{"compound": "bilayer of α-In2Se3-type In2Te3 (fourfold side down) on α-In2Se3-type In2Te3 (fourfold side up) in AcBbA BaAcB stacking", "system": "atomic planes listed from the bottom, A/B/C for anions and a/b/c for cations", "method": "rev-vdW-DF2", "remark": "not checked against measurements", "wavenumber of the rigid-layer breathing mode [cm^-1]": 18.5}